Calculated properties

Y$_2$FeAu [P4/mmm] (-1.5% biaxial strain in the (001) plane) was studied in r²SCAN (remark: doubtful), where its density of states within about 0.2 eV of the Fermi energy equals 0.866 states/eV per atom, its mean magnitude of the group velocity on the Fermi surface equals 3.850 10⁵ m/s, its maximum site-projected spin moment equals 2.629 μ_B, its strain energy per atom equals 4.297 meV per atom and its direction-averaged in-plane stress σ$_{ip}$ (positive for tension) equals -1.935 GPa.

Within HSE06+D3, C16H12O2 [P21] (remark: doubtful) is found to have an effective mass of electrons of 4.48 m_0.

Within v2-sregTM, Mn$_2$AlZn [P4/mmm] is found to have a density of states within about 0.2 eV of the Fermi energy of 0.454 states/eV per atom, a mean magnitude of the group velocity on the Fermi surface of 3.384 10⁵ m/s, a spin polarization around the Fermi energy of -48.59 % and a maximum site-projected spin moment of 2.368 μ_B.

Within r²SCAN, BaCrFeP$_2$O$_8$ [R3] is found to have an average volume per atom of 12.1 Å3/atom.

V$_2$PdAgS$_4$ [P312] was studied in r²SCAN, where its formation enthalpy equals -0.82 eV/atom.

Zr$_3$Co$_2$Cu$_3$ [P$\bar{6}$2m] was studied in MS-PBEl, where its density of states within about 0.2 eV of the Fermi energy equals 0.884 states/eV per atom.

Within HSE03, TaNb5C3Te6 [Cm] is found to have a calculated band gap E$_g$ of 0.00 eV.

Within SevenNet-0 (machine-learned potential), Nb$_2$Co$_2$Al [Immm] is found to have a compression modulus of 185 GPa.

C$_8$H$_8$N$_2$O$_2$ [C2/c] (at 1.5 GPa) was studied in r2SCAN+D3(BJ), where its min. optical phonon freq. at Γ (imag. as negative) equals 82.51 cm^-1.

LiCdPS$_4$ [I$\bar{4}$] was studied in GGA-PBEsol, where its average volume per atom equals 22.8 Å3/atom.

Within GAM, LaPd$_4$Zn [P$\bar{6}$m2] is found to have a formation enthalpy of -0.51 eV/atom.

NaBaCdBi [F$\bar{4}$3m] was studied in TASK, where its directionally averaged hole effective mass (harmonic mean) equals 0.323 m_0.

AgCuCdSiS4 [I-4] was studied in MACE-MPA-0 (machine-learned potential), where its formation enthalpy equals -0.48 eV/atom.

MnFe$_2$Al [F$\bar{4}$3m] was studied in r2SCAN-L (remark: not the ground state), where its density of states within about 0.2 eV of the Fermi energy equals 0.672 states/eV per atom, its mean magnitude of the group velocity on the Fermi surface equals 3.119 10⁵ m/s, its spin polarization around the Fermi energy equals -28.03 % and its maximum site-projected spin moment equals 3.147 μ_B.

hexagonal CdSe (+2.25% shear strain between [0001] and [11-20]) was studied in DD-r2SCANH, where its calculated minimum direct band gap equals 1.893 eV. In the lab, unstrained CdSe (hexagonal, P63mc) shows a band gap of 1.8 eV.

Hf$_6$MoSi [Pm$\bar{3}$] was studied in GGA-PBEsol, where its min. optical phonon freq. at Γ (imag. as negative) equals -54.30 cm^-1.

Within GGA-PBEsol, TaTiAl$_{10}$ [R$\bar{3}$] (-0.5% biaxial strain in the (11-20) plane) is found to have a density of states within about 0.4 eV of the Fermi energy of 0.448 states/eV per atom, a strain energy per atom of 0.605 meV per atom and a direction-averaged in-plane stress σ$_{ip}$ (positive for tension) of -1.187 GPa.

Au$_5$Zn [P$\bar{6}$2m] (-0.5% uniaxial strain along [0001]) was studied in r²SCAN, where its density of states within about 0.2 eV of the Fermi energy equals 0.263 states/eV per atom, its strain energy per atom equals 0.166 meV per atom and its uniaxial tensile stress (negative in compression) equals -0.283 GPa.

Mg$_2$CdCl$_6$ [C2/m] was studied in r2SCAN+rVV10, where its directionally averaged hole effective mass (harmonic mean) equals 2.534 m_0.

Within mBEEF, CoCu$_2$ [P$\bar{3}$m1] (+1.5% biaxial strain in the (0001) plane) (remark: doubtful: the run may have ended in a false, metastable or unconverged electronic or spin state) is found to have a density of states within about 0.2 eV of the Fermi energy of 0.647 states/eV per atom, a mean magnitude of the group velocity on the Fermi surface of 4.328 10⁵ m/s, a spin polarization around the Fermi energy of -54.75 % and a maximum site-projected spin moment of 1.758 μ_B.

Within PET-OMat-S (machine-learned potential), Cu$_3$PS$_4$ [I$\bar{4}$2m] (remark: without LO-TO splitting) is found to have a highest optical phonon frequency at Γ of 442 cm^-1. Experimentally, Cu3PS4 (Pmn21) has a highest zone-centre phonon of 539 cm⁻¹ (298 K, A' mode, IR and Raman).

Within v2-sregTM, Sr$_2$Lu$_2$O$_5$ [P4/mmm] is found to have an effective mass of electrons of 0.38 m_0.

CuIr7 [Fm-3m] (-2% biaxial strain in the (001) plane) was studied in optB88-vdW (remark: doubtful: the average over energy may be far from the value at the Fermi level itself, and can even change the other way), where its density of states within about 0.2 eV of the Fermi energy equals 1.276 states/eV per atom.

Within r²SCAN, LaNi$_2$TaO$_6$ [R3] is found to have an elastic modulus C$_{33}$ of 192.8 GPa, an elastic modulus C$_{44}$ of 59.38 GPa, a maximum site-projected spin moment of 1.609 μ_B, a Poisson's ratio (Voigt–Reuss–Hill average) of 0.319, a longitudinal wave speed c$_L$ in a polycrystal of 5.497 km s⁻¹ and a polycrystalline transverse sound velocity of 2.835 km s⁻¹.